Computed values

elementary step Zr(CH₂)(CH₃)* → Zr(CH₃)* + CH₂* on the Al-terminated D0₂₃-ZrAl₃(110) slab by r2SCAN+rVV10//rev-vdW-DF2 (remark: the same calculation in rev-vdW-DF2 missed its lab check; the saddle has no imaginary mode on a rigid slab) → forward barrier E_a,fwd, referenced to the adsorbed reactant 1.04 eV
amorphous mixed oxide of indium, gallium and zinc in the atomic proportions 3:1:2, In atom (bonded to 6 O; 3.20 Å from the defect) at an O vacancy holding one H (charge -1; as H on metal; the missing O was bonded to 1 In, 1 Ga and 2 Zn; nearest metals Ga at 2.0 Å, Zn at 2.1 Å, Zn at 2.1 Å, In at 2.5 Å and Ga at 3.3 Å) by r²SCAN (remark: not checked against measurements; a learned potential made the glass; it may ionize in a larger cell; metals trap two of the electrons, and in HSE06 such forms are almost never as stable as charge +1; without the cell's charged background, about 0.2 eV higher per unit of positive charge; with the core hole its sign may differ) → In 1s binding energy shift without final-state effects, relative to the In average in the defect-free film -0.05 eV, defect-induced initial-state shift in the In 1s binding energy of the same atom -0.06 eV
Si(100)-(2×1) with one OH and one H coadsorbed on each dimer in a non-alternating arrangement along the row, reacted CH2 (inserted into a surface Si-Si bond), adsorbed at an areal density of 0.85/nm² by r2SCAN on r2SCAN+rVV10 geometries (remark: the surface is metastable, as it has a lower form; other products may be lower) → vacuum-level shift upon adsorption (vs. the adsorbate-free surface) -0.07 eV
orthorhombic YF3 (Pnma), C on Y's site by G0W0 from r2SCAN + r2SCAN relaxation energies (remark: the host's gap may be too narrow; not converged with the cell's size; not checked against measurements) → (+1/-1) thermodynamic transition level above the valence band edge 5.80 eV, (-1/-2) thermodynamic transition level above the valence band edge 7.21 eV
hexagonal cadmium selenide, bismuth substituting for selenium (Bi_Se), dopant-favourable growth limit, (Δμ_Bi, Δμ_Se) = (0, -1.45) eV with respect to the elements by r2SCAN+rVV10 with HSE06 band edges (remark: not checked against measurements) → E_form at the VBM (q = +3) 0.33 eV, E_form at the VBM (q = +2) 0.71 eV, E_form at the VBM (q = +1) 0.87 eV, E_form at the VBM (q = 0) 1.45 eV, E_form at the VBM (q = -1) 2.54 eV, formation energy (E_F = E_g/2) 1.45 eV
Ir (Fm-3m), solute Co on the (111) surface, unreconstructed, with the B step (close-packed, with a triangular microfacet), on the vicinal (332) surface with terraces 12.5 Å wide, one Co per 8.1 Å of step, with Co in place of a top-layer Ir atom in the terrace's middle by GGA-PBEsol → height relative to the unrelaxed terrace -0.14 angstrom, minimum Co-Ir distance 2.60 angstrom
gallium nitride (GaN), calcium–lithium complex (Ca_Ga–Li_Ga), charge -2, spin 1/2, about Cs symmetry, nucleus: Ga with 4 N at 1.92 to 1.96 Å, 4.65 Å from the atom with the most spin, mean of 2 alike by r2SCAN on HSE06 geometries (remark: the isotropic part lacks core polarization; in a test radical the isotropic part was over 25% off the all-electron value) → ⁶⁹Ga isotropic hyperfine coupling 1.66 MHz, ⁶⁹Ga anisotropic hyperfine parameter b (A∥ = a + 2b) 1.91 MHz
a CuInP2S6-type monolayer of CuInP2Se6, at -1% biaxial strain, relaxed from a polar start, dipole pointing up by HSE06 on r2SCAN+rVV10 geometries (remark: not checked against measurements) → E_VBM(Γ) − E_vac (top side) -5.956 eV, vacuum-aligned CBM at the Gamma point (top-side vacuum reference) -3.855 eV
SnClI···SiH₂ClI product complex formed by gas-phase ligand exchange between SnCl₂ and SiH₂I₂, multiplicity: singlet by PBE0-D3(BJ)//ωB97X-D3(BJ) (remark: not checked against measurements) → enthalpy change from the free reactants at 298 K -55.9 kJ/mol
reaction C6H6* → cyclo[CCHCHCHCHCH]* + H* on Mo/Si-terminated tetragonal MoSi2(110) by RPBE//rev-vdW-DF2 (remark: the reactant is unbound in this method, so this means little) → forward barrier E_a,fwd, referenced to the adsorbed reactant 1.22 eV
(CH₃)₃CNH₂* dissociation to (CH₃)₃CNH* + H* on PF₃/Mo(110) with 3.6 PF₃ species/nm², periodic surface cell of 1.12 square nanometres by RPBE//rev-vdW-DF2 (remark: any barrier to entering the layer is left out) → TS energy vs. gas-phase reactant 0.85 eV
reactant complex of the gas-phase protolysis Pt(MeCp)(CH3)2F + HF → Pt(MeCp)(CH3)F2 + CH4, multiplicity: singlet by ωB97X-D3(BJ) → length of the Pt–C bond that is cleaved in the reaction 2.05 angstrom, Mayer bond index of the Pt-C bond that the reaction cleaves 0.92, length of the H–F bond that is cleaved in the reaction 0.98 angstrom, Mayer bond index of the H-F bond that the reaction cleaves 0.83, separation of the platinum and fluorine atoms between which the reaction forms a bond 3.52 angstrom, MBO of the Pt–F bond that forms in the reaction 0.05
diffusion of subsurface Cl toward the Co/Si-terminated CoSi₂(110) surface, 1.2 Cl atoms/nm², from the lowest-energy site at a depth of 2.15–4.3 Å to the lowest-energy site within 2.15 Å below the surface by r2SCAN+rVV10 on rescaled rev-vdW-DF2 geometries (remark: not checked against measurements; metastable, as a structure with a displaced host atom lies over 1 eV lower; a lower route may have been missed; the saddle leads to a state with a displaced host atom; not the effective barrier, as the route passes a lower minimum that would trap the atom) → saddle-point energy relative to the initial site, ZPE not included 0.59 eV
indium gallium zinc oxide (ZnInGaO₄) (R3m), iridium substituting for zinc (Ir_Zn), ordered structure, charge state +3, phonon-carrier scattering neglected, defect concentration 1×10²⁰ cm⁻³, directionally averaged by HSE06 (partly with r2SCAN force constants) + T-matrix and Boltzmann transport (remark: the same calculation in r2SCAN missed its lab check on dopants that give free carriers; the defect's scattering is probably a little low; the real, disordered material conducts heat much less well) → LTC at 300 K with a 20 nm boundary MFP 4.34 W/m-K, LTC at 300 K with a 100 nm boundary MFP 6.75 W/m-K, LTC at 300 K with a 1000 nm boundary MFP 10.9 W/m-K
α-cristobalite SiO₂(101) surface with 4.9 NH₂ groups per nm², Sn atom (in C6H18N3Sn; bonded to 3 N, and to N of the surface) of the adsorbed product of the step N-H* + Sn(NMe2)4 → N-Sn(NMe2)3* + HNMe2, adsorbed at an areal density of 0.61/nm² by HSE06 ΔSCF on r2SCAN+rVV10 geometries (remark: its lab check passed, but had no case like this; one of several forms of this termination; the surface is metastable, as it has a lower form; its calibration, in a metal, may not carry over; the product may have lower forms) → E_B(Sn 3d5/2) (adsorbate-free surface E_vac = 0, calibrated to one experimental line) 490.83 eV
β-Si₃N₄(0001), 6.0 nm⁻² NH₂ + 6.0 nm⁻² NH, + 2.7 nm⁻² HCl, one impact of a neutral 25 eV Ar atom, incident along the normal, on a line that passes 1.67 Å from Cl 1.9 Å above the top and 1.51 Å from H 0.5 Å above the top, slab at 0 K, depths below the host's highest atom, negative above it by r2SCAN molecular dynamics (remark: one trajectory, not a mean) → potential energy gain after 38.5 fs 1.19 eV, potential energy gain after 45.2 fs 2.59 eV, potential energy gain after 57.8 fs 9.08 eV, potential energy gain after 60.4 fs 9.84 eV, potential energy gain after 125.4 fs 13.68 eV, potential energy gain after 165.8 fs 8.83 eV
Si₂Cl₆ adsorbed on Si-terminated IrSi(011) (axes b < a < c) precovered with 7.6 Si per nm², periodic surface cell of 1.57 square nanometres by optB88-vdW//rev-vdW-DF2 (remark: the same calculation in rev-vdW-DF2 missed its lab check on clean surfaces) → ΔE_ads (negative for stable adsorption) -0.72 eV, change in adsorption energy relative to the clean surface (positive = weaker binding) 0.00 eV
amorphous In-Ga-Zn oxide (In:Ga:Zn = 1:4:1), O atom (bonded to 1 In and 2 Ga at 1.82 to 2.13 Å), defect-free, quenched sample 7 by HSE06 on r2SCAN geometries (remark: such values missed their lab check; a learned potential made the glass) → ¹⁷O quadrupole coupling C_Q (eQV_zz/h) 5.21 MHz
amorphous Al₂O₃ with 7.2 OH groups/nm², C atom (bonded to 2 H, O and C; one of 4 alike) of intact adsorbed Hf(OEt)4, adsorbed at an areal density of 0.45/nm² by r2SCAN on r2SCAN+rVV10 geometries (remark: one small patch, and a learned potential made the glass; the surface is metastable, as it has a lower form; a bond of the surface opens) → initial-state Bader charge of C (no core hole) 0.61 e, net Bader charge of the core-ionized carbon atom, core-hole charge included -0.51 e, ΔN_Bader of the adsorbate (core-hole state minus ground state, overestimates charge transfer) 0.09, range of initial-state C 1s core-level shifts among like atoms (max − min) 0.16 eV
aluminum nitride (AlN), scandium–vacancy complex (Sc_Al–V_N), charge -1, spin 1, about Cs symmetry, nucleus: N with 4 Al at 1.87 to 1.93 Å, 3.56 Å from the atom with the most spin, mean of 4 alike by HSE → a_iso(¹⁴N) 11.3 MHz, ¹⁴N dipolar HFCC A_dip (A∥ = A_iso + 2A_dip) 1.20 MHz, ¹⁴N nuclear quadrupole coupling constant -0.17 MHz, nuclear quadrupole coupling asymmetry η 0.49, local spin population from Voronoi analysis 0.056 electrons, integrated s spin density inside the atomic PAW sphere 0.008 electrons
non-crystalline In-Zn oxide of metal composition In:Zn = 5:1, O atom (bonded to 3 In and 1 Zn at 1.97 to 2.30 Å), defect-free, melt-quenched sample 5 by r²SCAN (remark: such values missed their lab check; a learned potential made the glass) → ¹⁷O quadrupole coupling C_Q (eQV_zz/h) -2.02 MHz, asymmetry parameter of the nuclear quadrupole interaction 0.59
cleavage of C₂H₆* into C₂H₅* and H* on Al/Cu-terminated η2-CuAl(001) (setting with b shortest and a longest) by harmonic transition-state theory on rev-vdW-DF2 (remark: this method missed its lab check on barriers) → log10(k_f/s⁻¹) at 200 °C -1.2, log10(k_f/s⁻¹) at 300 °C 1.0, log10(k_f/s⁻¹) at 400 °C 2.5, log10(k_rev/s⁻¹) at 300 °C, per site at unit coverages 1.0, log10 of the reaction probability per incident gas molecule at 300 °C -11.0
single Ru adatom on Ta(110) with Ge in a quarter of its top layer by transition-state theory on RPBE with r2SCAN+rVV10's prefactor (remark: not checked against measurements; a lower route may have been missed; the clean slab's structure differs between functionals; the added element's arrangement is assumed; the prefactor is assumed, and may be tenfold off) → rate constant k_ex(25 °C) per path for exchange with a surface atom 230000 s⁻¹, rate constant k_ex(100 °C) per path for exchange with a surface atom 6.3e+06 s⁻¹, rate constant k_ex(250 °C) per path for exchange with a surface atom 2.8e+08 s⁻¹, rate constant k_ex(400 °C) per path for exchange with a surface atom 2.3e+09 s⁻¹
ordered Hf₀.₅Zr₀.₅O₂ (Pc), scandium–scandium complex (Sc_Hf–Sc_Hf), polar orthorhombic phase, Hf and Zr in alternate (001) planes, charge 0, atom: O with 1 O at 1.49 Å, 2 Sc at 2.19 to 2.26 Å and 1 Zr at 2.36 Å, 2.2 Å from the defect by r²SCAN → ground-state partial charge on oxygen from Bader analysis -0.75 e, defect-induced change in the Bader charge on oxygen 0.57 e
zinc-blende GaAs (F-43m), Si on As's site next to a vacancy of Ga, net spin 0 μB at charge 0 and 1 μB at charge -1 by HSE (remark: it has rearranged away from the named sites; the same atoms are lower as another defect; one charge is never the lowest (negative U); one vibration describes it poorly; such barriers missed their lab check, and real ones can be far lower) → height of the crossing point above the initial-state minimum in the configuration coordinate diagram, electron capture at q = 0 0.06 eV
V_O in amorphous In-Sn-Zn-O (In:Sn:Zn = 4:1:1 at. ratio) by HISS (remark: a learned potential made the glass; leaves out levels buried in the valence band; some of its traps are shallow in r2SCAN, and may ionise in a larger cell) → inter-site standard deviation of the occupied defect-state Kohn-Sham eigenvalue, charge 0 0.50 eV
Cl on N's site in a stack of amorphous HfO2 between TiN(001) electrodes, in the electrode's outer plane at interface 1, at a site bonded to 5 Ti, 8.6×10¹³ per cm² by LAK (remark: one site in one model; only its sign was checked against measurements) → electron injection barrier shift (positive = EWF increase) -0.03 eV
non-crystalline In-Zn oxide of metal composition In:Zn = 1:1, O atom (bonded to 4 In; 3.27 Å from the defect) at interstitial H (charge -1; as H on metal; nearest metals Zn at 1.6 Å, Zn at 1.6 Å, In at 2.9 Å, In at 2.9 Å and In at 3.2 Å) by LAK on r2SCAN geometries (remark: such values missed their lab check; a learned potential made the glass; usually not the lowest form at this charge; includes a lasting rearrangement of the glass) → ¹⁷O quadrupole coupling C_Q (eQV_zz/h) -1.86 MHz
zinc-blende GaP (F-43m), Cl on P's site, charge 0, atom: Ga with 3 P at 2.37 to 2.65 Å, 1 Ga at 2.71 Å and 1 Cl at 2.90 Å, 2.9 Å from the defect by r2SCAN ΔSCF (remark: such values missed their lab check, which had only other elements; one k-point can split like atoms by about 0.3 eV) → Ga 2p binding energy shift with respect to the pristine bulk -0.34 eV, Ga 2p initial-state CLS vs. defect-free bulk -0.24 eV, final-state contribution to the Ga 2p core-level shift relative to the perfect crystal -0.10 eV
wurtzite CdS (P6₃mc) containing 1.2×10²¹ cm⁻³ of Al on the Cd site (6.25% substitution), ordered neutral dopants, r2SCAN+rVV10 lattice parameters of the pristine host, spin-orbit coupling neglected by HSE06 on r2SCAN geometries (remark: this method missed its lab check) → optical effective mass along the c axis (undoped host, rigid bands, same electron concentration) 0.460 mₑ, optical mass tensor component normal to c for undoped host bands rigidly filled to the same electron density 0.493 mₑ
gas-phase dissociative ionization e⁻ + InCl2(hfac) → InCl(hfac)⁺ + Cl + 2 e⁻, hfac: hexafluoroacetylacetonato by PBE0-D3(BJ)//ωB97X-D3(BJ) (remark: not checked against measurements) → E_th (thermochemical, 0 K) 11.50 eV
hydroxylated anatase TiO2(001), with 4.7 terminal OH per nm², reaction O-H* + SiMe3(NMe2) → O-SiMe3* + HNMe2 (first ligand exchange), 1.28 nm² cell by HSE06-D3(BJ)//r2SCAN+rVV10 (remark: r2SCAN+rVV10 missed its lab check on barriers; a barrierless path may exist; a higher saddle may lie on the way; a lower path may exist; the saddle covers only a later part of the step; the saddle covers only part of the step) → reverse activation barrier measured from the adsorbed final state 1.12 eV